Relaxed structures from a DFT study of Ca on Al's site next to interstitial H in Al2O3 (R-3c)

They can include metastable forms, forms that only their symmetry keeps from distorting, and reference structures, such as a clean host or a free molecule. Many lattices were held, and may come from another functional. Learned potentials proposed many of the starting structures, and made any amorphous part.

A supercell with the defect (75 Al, 1 Ca, 1 H and 114 O atoms, charge +2, net moment 2 μB), relaxed in HSE06:
191
Lattice="4.7596 10.9917 -4.3321 7.1393 -9.6178 -4.3321 -11.8989 -1.374 -4.3321" pbc="T T T"
Al -0.012 -0.007 -11.044
Al -0.026 -2.772 -10.574
Al -2.377 1.402 -10.564
Al 2.413 1.352 -10.556
O 1.644 -2.852 -9.767
O -0.732 -1.262 -9.759
O -3.288 0.004 -9.766
O 1.455 -0.006 -9.757
O -0.718 1.263 -9.761
O 1.646 2.844 -9.777
O -3.117 -5.411 -9.736
O -0.93 -4.139 -9.726
O -3.115 -2.876 -9.731
O 4.04 -1.269 -9.742
O 6.219 0.002 -9.742
O 4.046 1.263 -9.733
O -3.111 2.875 -9.734
O -0.922 4.131 -9.738
O -3.11 5.403 -9.747
Al -4.728 -5.454 -8.851
Al 0.002 -5.498 -8.898
Al -2.382 -1.376 -8.926
Al 2.385 -1.378 -8.909
Al 7.103 -1.39 -8.89
Al -4.762 2.752 -8.909
Al 0.008 2.75 -8.904
Al 4.759 2.751 -8.902
Al -2.346 6.82 -8.849
Al -2.362 -4.119 -8.41
Al 2.368 -4.123 -8.428
Al -4.751 0.009 -8.435
Al 0.006 -0.002 -8.416
Al 4.763 0.007 -8.415
Al 9.512 -0.046 -8.364
Al -2.381 4.104 -8.415
Al 2.385 4.125 -8.419
Al -4.723 -8.243 -8.329
Al -4.782 8.203 -8.309
O -3.834 -9.687 -7.665
O -1.631 -8.36 -7.576
O -4.023 -6.758 -7.586
O 0.726 -6.749 -7.577
O -6.201 -5.502 -7.591
O -1.459 -5.497 -7.57
O 3.287 -5.503 -7.596
O -4.019 -4.235 -7.565
O 0.724 -4.233 -7.586
O 5.485 -4.245 -7.59
O -6.4 -2.637 -7.594
O -1.641 -2.629 -7.58
O 3.108 -2.642 -7.595
O 7.855 -2.647 -7.564
O -3.835 -1.375 -7.597
O 0.921 -1.374 -7.585
O 5.681 -1.377 -7.577
O -6.395 -0.093 -7.595
O -1.651 -0.114 -7.601
O 3.114 -0.116 -7.597
O 7.866 -0.113 -7.57
O -4.022 1.489 -7.593
O 0.735 1.483 -7.591
O 5.497 1.49 -7.581
O 10.272 1.511 -7.636
O -1.448 2.74 -7.589
O 3.308 2.749 -7.598
O -6.207 2.752 -7.582
O 8.048 2.771 -7.57
O -4.031 4.015 -7.581
O 0.732 4.004 -7.594
O 5.479 4.017 -7.579
O -6.414 5.605 -7.583
O -1.655 5.593 -7.572
O 3.106 5.608 -7.583
O -3.827 6.862 -7.586
O 0.911 6.858 -7.595
O -1.656 8.121 -7.587
O -6.446 8.151 -7.616
O -6.41 -8.329 -7.532
O 10.427 -1.41 -7.52
O -3.998 9.715 -7.525
Al 4.757 -2.755 -6.752
Al -2.371 1.368 -6.772
Al 2.396 1.379 -6.765
Al -2.362 -6.868 -6.724
Al 2.355 -6.869 -6.734
Al -7.15 -6.848 -6.725
Al 0.01 -2.75 -6.743
Al 9.503 -2.778 -6.721
Al -4.754 -2.742 -6.74
Al -7.121 1.397 -6.74
Al 7.137 1.376 -6.737
Al -4.768 5.481 -6.733
Al 0.002 5.483 -6.745
Al 4.754 5.496 -6.736
Al -2.35 9.613 -6.718
Al 2.376 -9.606 -6.258
Al -0.01 -5.483 -6.251
Al 4.688 -5.499 -6.308
Al -2.389 -1.381 -6.311
Al 2.394 -1.383 -6.279
Al 7.144 -1.382 -6.253
Al -7.089 -1.307 -6.323
Al -9.503 2.734 -6.257
Al 0.012 2.741 -6.263
Al -4.756 2.754 -6.269
Al 4.771 2.753 -6.263
Al 2.368 6.838 -6.256
Al 7.127 6.869 -6.253
Al -4.759 -5.493 -6.229
Al -2.377 6.868 -6.231
O 6.38 -5.609 -5.5
O -7.995 -2.738 -5.526
O 1.704 0.123 -5.457
O 4.042 -9.715 -5.414
O 1.646 -8.126 -5.414
O 6.25 -7.743 -5.377
O -0.925 -6.867 -5.415
O 3.79 -6.842 -5.412
O -3.109 -5.613 -5.415
O 1.631 -5.595 -5.412
O -5.504 -4.005 -5.415
O -0.735 -3.991 -5.413
O 4.027 -4.016 -5.432
O 1.455 -2.751 -5.441
O 6.225 -2.773 -5.414
O -3.305 -2.742 -5.422
O -9.789 -1.571 -5.362
O -5.481 -1.48 -5.426
O 4.044 -1.497 -5.431
O -0.755 -1.441 -5.388
O -7.804 0.136 -5.416
O -3.117 0.109 -5.436
O 6.42 0.109 -5.419
O -10.442 1.328 -5.424
O -5.659 1.388 -5.414
O -0.921 1.361 -5.419
O 3.859 1.383 -5.434
O -7.861 2.635 -5.408
O 6.421 2.638 -5.42
O -3.105 2.65 -5.442
O 1.675 2.65 -5.444
O -5.491 4.236 -5.419
O -0.724 4.226 -5.424
O 4.038 4.222 -5.414
O -3.311 5.499 -5.42
O 1.45 5.485 -5.421
O 6.216 5.498 -5.412
O -0.743 6.741 -5.408
O 4.017 6.713 -5.41
O 1.562 8.289 -5.405
O 6.409 8.376 -5.417
O 3.674 9.395 -5.348
Al -2.385 -4.119 -4.572
Al 2.376 -4.118 -4.583
Al -4.762 -0.003 -4.575
Al 0.129 0.038 -4.593
Al 4.766 -0.001 -4.611
Al -2.376 4.14 -4.604
Al 2.39 4.129 -4.586
Al 4.736 8.17 -4.562
Al 4.651 -8.195 -4.514
Al -9.394 0.044 -4.526
Al -2.437 1.443 -4.16
Al 2.345 -6.838 -4.085
Al 0.001 -2.751 -4.092
Al 4.774 -2.757 -4.114
Al -4.76 -2.748 -4.093
H -1.787 -0.691 -4.125
Al -7.095 1.392 -4.09
Al 2.424 1.408 -4.126
Al 0.003 5.505 -4.105
Al 4.756 5.475 -4.091
O -1.614 -0.094 -3.36
O 3.131 -2.879 -3.273
O 0.788 -1.277 -3.339
O 3.329 0.013 -3.293
O -4.036 1.274 -3.258
O 0.744 1.331 -3.349
O -1.664 2.856 -3.285
O 0.938 4.145 -3.264
O 3.103 -5.376 -3.243
O 0.921 -4.115 -3.244
O -1.671 -2.859 -3.247
O -4.041 -1.273 -3.237
O -6.206 0.002 -3.246
O 3.123 2.866 -3.246
O 3.111 5.374 -3.241
Al 2.41 -1.407 -2.52
Al 0.027 2.786 -2.526
Al -2.469 -1.484 -2.279
Ca 0.061 0.025 -1.623
